DFT results

- tetragonal MnPd12Au3 (No. 123), Pd(Au)^0 (site 1 of 2), 32-atom host supercell: r²SCAN electronic density of states near the Fermi level (within about 0.4 eV) 1.065 states/eV per atom, largest local magnetic moment (spin contribution) 4.271 μB
- orthorhombic SrCu2O3 (No. 65), Zn(Cu), 1/12 substitution: HSE06 electronic density of states near the Fermi level (within about 0.4 eV) 0.221 states/eV per atom
- monoclinic Mg8LaZn4 (No. 12), Al(Mg) (12-fold site), 1/16 substitution: r2SCAN+SOC electronic density of states near the Fermi level (within about 0.4 eV) 0.332 states/eV per atom
- tetragonal Sr3Nb2O7 (No. 139): r2SCAN+D3(BJ)-ATM electronic density of states near the Fermi level (within about 0.4 eV) 0.228 states/eV per atom
- hexagonal Pt2AuCu (No. 194), Zn(Cu), 12.5% Zn-doped: PBEsol electronic density of states near the Fermi level (within about 0.4 eV) 0.589 states/eV per atom
- trigonal ZrPtSe2Te2 (No. 156), V(Se)^0 (site 3 of 4), 36-atom host supercell: optB88-vdW electronic density of states near the Fermi level (within about 0.4 eV) 0.411 states/eV per atom
- tetragonal Sr2Pd4ZnP3 (No. 115), Cd(Pd) (site 1 of 3), 1/16 substitution: PBEsol electronic density of states near the Fermi level (within about 0.4 eV) 0.449 states/eV per atom
- Ti3In (Pm-3m), Ge substituting for In, 1 in 8: r2SCAN+SOC electronic density of states near the Fermi level (within about 0.4 eV) 1.231 states/eV per atom
- YZrB4 (P6/mmm), neutral B vacancy, 24-atom cell: PBEsol electronic density of states near the Fermi level (within about 0.4 eV) 0.288 states/eV per atom
- cubic RhPdCuAl (No. 216), Al(Rh)^0, 32-atom host supercell: r²SCAN electronic density of states near the Fermi level (within about 0.4 eV) 0.294 states/eV per atom
- trigonal HfV3In2C2 (No. 156), Ti(V) (site 3 of 3), 1/12 substitution: HSE06 electronic density of states near the Fermi level (within about 0.4 eV) 0.418 states/eV per atom
- orthorhombic CoAg2Al2 (No. 69): PBEsol electronic density of states near the Fermi level (within about 0.4 eV) 0.790 states/eV per atom, spin polarization near the Fermi level -54.32 %, largest local magnetic moment (spin contribution) 1.719 μB
- orthorhombic Ca2ScPt4Si3 (No. 21), Si(Pt)^0 (site 2 of 3), 30-atom host supercell: PBEsol electronic density of states near the Fermi level (within about 0.4 eV) 0.521 states/eV per atom
- orthorhombic Co2Pt (No. 62): mBEEF electronic density of states near the Fermi level (within about 0.4 eV) 0.807 states/eV per atom, spin polarization near the Fermi level -68.04 %, largest local magnetic moment (spin contribution) 2.066 μB
- cubic Laves phase PuIr2, V(Pu)^0, 24-atom host supercell: r²SCAN electronic density of states near the Fermi level (within about 0.4 eV) 1.321 states/eV per atom, spin polarization near the Fermi level 64.50 %, total magnetic moment per cell 31.81 μB, largest local magnetic moment (spin contribution) 4.809 μB
- cubic Mn7Fe9 (No. 221): r²SCAN electronic density of states near the Fermi level (within about 0.4 eV) 1.030 states/eV per atom, spin polarization near the Fermi level 39.33 %, largest local magnetic moment (spin contribution) 2.498 μB
- monoclinic HfTi3Mo4C8 (No. 10), Hf(Ti)^0 (site 2 of 2), 32-atom host supercell: AM05 electronic density of states near the Fermi level (within about 0.4 eV) 0.337 states/eV per atom
- tetragonal Ti4AuAg (No. 123), Au(Ti)^0 (next to 4 Au and 8 Ti), 24-atom host supercell: r²SCAN electronic density of states near the Fermi level (within about 0.4 eV) 0.774 states/eV per atom
- rhombohedral MgScAu4Zn2 (No. 166), Au(Mg)^0, 32-atom host supercell: OFR2 electronic density of states near the Fermi level (within about 0.4 eV) 0.360 states/eV per atom
- tetragonal TaNb7 (No. 139): HSE06 electronic density of states near the Fermi level (within about 0.4 eV) 1.203 states/eV per atom
- Rh2PdSi2 (P4/mbm), neutral Pd vacancy, 30-atom cell: HSE06 electronic density of states near the Fermi level (within about 0.4 eV) 0.283 states/eV per atom
- orthorhombic Nb3Mo13 (No. 38), V(Mo)^0 (site 5 of 7), 32-atom host supercell: r2SCAN+SOC electronic density of states near the Fermi level (within about 0.4 eV) 0.592 states/eV per atom
- monoclinic Fe3Co6NiPd5 (No. 8): r²SCAN electronic density of states near the Fermi level (within about 0.4 eV) 0.886 states/eV per atom, spin polarization near the Fermi level -69.50 %, largest local magnetic moment (spin contribution) 3.045 μB
- RhAl3 (P63/mmc), Si substituting for Al (3-fold site), 1 in 24: r²SCAN electronic density of states near the Fermi level (within about 0.4 eV) 0.223 states/eV per atom